We ran DFT (LDA) on Cl1 H3 O1 (space group R3m, no. 160) (remark: doubtful: it relaxed to a cell whose proportions differ from the given one's by over 8%) and found that its energy of formation is -1.2 eV per atom.
When Al2 C1 O1 (space group I-42d, no. 122) is calculated with rSCAN (remark: doubtful: it includes the strain energy of another functional's geometry), the energy of formation is -1.4 eV per atom.
We ran r²SCAN+D3(BJ) on Ac1 Na2 S4 Y1 (space group P2/m, no. 10) and found that its mean electronic relative permittivity is 4.672 and its long-wavelength refractive index (mean over directions) is 2.162.
When 1T-NbTe2 (space group P-3m1) (at 1 GPa) is calculated with HSE06+D3(BJ), the lowest optical phonon at the zone centre (negative if imaginary) is 124.4 cm⁻¹.
We ran DFT-r2SCAN on Co2 In3 Mn1 (space group Cmmm, no. 65) (remark: without LO-TO splitting) and found that its top optical phonon is 267 cm⁻¹.
We ran DFT-PBEsol on As1 Ba1 Li1 (space group P6<sub>3</sub>/mmc, no. 194) (remark: doubtful) and found that its mean electron mass is 0.37 electron masses.
When Al1 I1 O6 Ra1 (space group P312, no. 149) is calculated with DFT-PBEsol, the lowest optical phonon at the zone centre (negative if imaginary) is 79.63 cm⁻¹, the mean electronic relative permittivity is 3.415, the long-wavelength refractive index (mean over directions) is 1.848 and the birefringence (extraordinary less ordinary index) is -0.072.
When Ga1 In1 O7 Zn4 (space group P6<sub>3</sub>/mmc, no. 194) is calculated with DFT-PBEsol (remark: without LO-TO splitting), the top optical phonon is 618 cm⁻¹.
We ran DFT (LDA) on Al2B2AsP3 (space group Pm) and found that its energy of formation is -0.3 eV per atom.
When Ag2 Li1 Sb1 Te4 (space group I-42m, no. 121) is calculated with DFT (LDA), the theoretical band gap is 0.0 eV.
When Ge1 O8 Si1 Zr2 (space group I-4, no. 82) is calculated with N12, the volume is 10 Å³ per atom.
When Li2 Se3 Si1 (space group Cc, no. 9) is calculated with DFT (LDA), the mean electron mass is 0.36 electron masses.
We ran DFT-PBEsol on Al1 P1 S3 Se1 (space group P1, no. 1) (+0.8% biaxial strain parallel to (001)) and found that its volume is 23 Å³ per atom.
We ran DFT-PBEsol on F6 Y1 Zr1 (space group Fm-3m, no. 225) (uniaxial strain ε = +1.5% along [110]) and found that its lowest optical phonon at the zone centre (negative if imaginary) is 58.74 cm⁻¹.
When Co1 Ga3 Ni2 (space group P4/mmm, no. 123) (under 4 GPa pressure) is calculated with DFT-PBEsol, the volume is 11 Å³ per atom.
When Al1 Na1 Si1 (space group P-6m2, no. 187) is calculated with AM05, the density of states within about 0.2 eV of the Fermi level is 0.237 states/eV per atom and the mean Fermi velocity is 4.854 10⁵ m/s.
We ran DFT-r2SCAN on La4 Po2 S3 Se1 (space group Cm, no. 8) and found that its theoretical band gap is 1.9 eV.
When Ga3 Si4 Zn1 (space group Imm2, no. 44) (constrained to the ZnGa<sub>3</sub>Al<sub>4</sub> lattice) is calculated with vdW-DF2, the density of states within about 0.2 eV of the Fermi level is 0.377 states/eV per atom.
We ran DFT-HSE06 on SnGe5C2 (space group Cmm2) (at 4 GPa) and found that its theoretical band gap is 0.0 eV.
We ran DFT-r2SCAN on Hf2GaSi3 (space group R-3m) (on the lattice of Hf2GaAl3) and found that its density of states within about 0.2 eV of the Fermi level is 0.545 states/eV per atom, its Drude plasma energy (mean over directions) is 5.194 eV, its Drude plasma energy (in the basal plane) is 5.460 eV, its Drude plasma energy (along c) is 4.619 eV, its resistivity times mean free path, ρλ (mean over directions) is 11.23 10⁻¹⁶ Ω m² and its resistivity times mean free path, ρλ (in the basal plane) is 10.28 10⁻¹⁶ Ω m².
We ran r²SCAN+rVV10 on C1 Si1 (space group P-6m2, no. 187) (uniaxial strain ε = +0.5% along [11-20]) and found that its energy relative to the unstrained cell is 0.527 meV/atom and its uniaxial stress, positive in tension is 2.429 GPa.
When SeS (space group P1) (+1.5% biaxial strain in the (010) plane) is calculated with HSEsol, the theoretical smallest direct gap is 2.753 eV.
We ran AM05 on MgGa2Se4 (space group Fd-3m) and found that its bulk modulus is 61 GPa.
When Cs1 I3 (space group R-3m, no. 166) is calculated with DFT (LDA), the energy of formation is -1.3 eV per atom. Experimentally, Cs1 I3 (orthorhombic, Pnma) has a formation enthalpy of -361 kJ/mol.
When Cd1 Se2 Zn1 (space group Pmc2<sub>1</sub>, no. 26) is calculated with PET-OMAD-S (machine-learned potential), the lowest optical phonon at the zone centre (negative if imaginary) is 35.41 cm⁻¹.
When Ba1 Eu4 Y1 (space group P4/mmm, no. 123) is calculated with SevenNet-l3i5 (machine-learned potential), the elastic constant C44 is 8.76 GPa, the Poisson's ratio (Hill average) is 0.319, the longitudinal speed of sound in a polycrystal is 2.115 km/s, the transverse speed of sound in a polycrystal is 1.091 km/s and the elastic Debye temperature is 103.1 K.
We ran DFT-HSE06 on Cl6 Tl2 W1 (space group Fm-3m, no. 225) and found that its theoretical band gap is 0.0 eV.
When Ge1 Hf1 O4 (space group Pmn2<sub>1</sub>, no. 31) is calculated with PET-OMat-S (machine-learned potential) (remark: without LO-TO splitting), the top optical phonon is 781 cm⁻¹.
When Cl2 Cs2 F4 Pt1 (space group I4/mmm, no. 139) (+2% strain along the [001] axis, no transverse cell relaxation) is calculated with r²SCAN+SOC, the energy relative to the unstrained cell is 0.529 meV/atom and the uniaxial stress, positive in tension is 0.354 GPa.
When NbPd2Zn (space group I4/mmm) is calculated with DFT-r2SCAN, the density of states within about 0.4 eV of the Fermi level is 0.769 states/eV per atom, the shear modulus (Hill average) is 44.94 GPa, the Young's modulus (Hill average) is 124.8 GPa, the highest zone-centre vibration of the computed cell is 232.3 cm⁻¹ and the Poisson's ratio (Hill average) is 0.389.
When C7 Ge1 Si6 (space group I-4m2, no. 119) is calculated with GFN1-xTB (tight binding), the theoretical band gap is 2.0 eV.
We ran DFT-HSE06 on Al1 Bi1 In1 P1 (space group Pmm2, no. 25) and found that its volume is 28 Å³ per atom.